Q: What does r2SCAN give for the (100) facet of ZnCd4Mg11Te16 (space group I-42m)?
A: The surface energy γ is 0.80 J/m^2.

Q: What does HSE06 give for KGeP (space group P6_3mc)?
A: The calculated minimum direct energy gap is 1.64 eV and the calculated Eg (with SOC) is 1.36 eV.

Q: What does RPBE give for the (131) facet of Ga2NiGd (space group Cmmm)?
A: The E_ads(N) from RPBE is -0.69 eV.

Q: What does r2SCAN give for the (111) facet of Al2NiCo (space group P4/mmm)?
A: The surface energy γ is 2.37 J/m^2.

Q: What does evGW0 from r2SCAN give for Ba4Nb6O19 (space group I23)?
A: The minimum direct band gap (evGW0) is 3.38 eV.

Task: estimate the r2SCAN result for Er2Cu3In5 (space group Cmc21).
Answer: K0 82 GPa

Q: What does HSE06 give for CaCd2O3 (space group P-3m1)?
A: The calculated Eg is 2.33 eV.

Task: estimate the r2SCAN+rVV10 result for NH3BH3 (space group Cmc21).
Answer: modulus of elasticity in shear 6 GPa and modulus of elasticity in tension 16 GPa

Task: estimate the HSE06 result for BaGeTeO6 (space group P-6c2).
Answer: calculated Eg 5.00 eV

Q: What does HSE06 give for InAgTe2 (space group P-4m2)?
A: The calculated Eg is 0.69 eV.
Measurements on InAgTe2 (chalcopyrite, I-42d) find a band gap of 0.96 eV.

Task: estimate the r2SCAN result for MgZn3O4 (space group Cm).
Answer: E_f -1.95 eV/atom

Q: What does r2SCAN give for Ga3CuZr2 (space group Cm)?
A: The ρ_calc is 7.49 g/cm³, the energy above the lowest-energy combination of other phases is -7 meV/atom, the cohesive energy per atom is 4.56 eV/atom and the Fermi-level density of states is 0.33 per eV per atom.